AuAl3As2Se2 in P-4m2 was studied in PBEsol, where its atomic volume equals 23 Å³/atom.
HfNiSi in I4/mmm was studied in MACE-MPA-0 (machine-learned potential) (remark: without LO-TO splitting), where its highest Γ-point phonon frequency equals 331 cm⁻¹.
Within r2SCAN, TiMo2 in Cmmm (lattice fixed to that of TiNb2) is found to have an electronic DOS in a window of about ±0.2 eV centered on the Fermi energy of 1.264 states/eV per atom.
Within MS2, NaAuI2 in P63/mmc (remark: doubtful: it includes the strain energy of another functional's geometry) is found to have an E_f of -0.7 eV per atom.